DFT-r2SCAN gives Hf2ZrCo3 in P4/mmm (remark: doubtful) a net moment of 0.49 μB/atom.
rVV10 predicts that rhombohedral FeO6Pb2Sn in R3 has a net moment of 0.20 μB/atom.
DFT-r2SCAN gives tetragonal O5S2Sm2Ti2 in I4/mmm a net moment of 0.91 μB/atom.
rVV10 predicts that a sheet of Mg2MnCl6 in C2/m (2 layers) has a net moment of 0.56 μB/atom.